When tetragonal ordered Mg$_{0.6}$Zn$_{0.4}$O (space group I4/mmm) (at 5 GPa) is calculated with PET-OMat-S (machine-learned potential), the volume is 9.6 Å^3/atom. When SnGe3 (space group P-3m1) (-1.6% biaxial strain in the (0001) plane) is calculated with DFT (LDA), the volume is 23.9 Å^3/atom.